{"compound": "Ba2SrSnHf4O12", "space_group": "I4/mmm", "method": "HSE06@PBE", "calculated E_gap [eV]": 4.68}
{"compound": "ordered Si0.5Ge0.5O2 (100)", "space_group": "P21", "system": "film 13.0 angstroms in thickness", "method": "HSE06@PBE", "calculated E_gap [eV]": 3.38}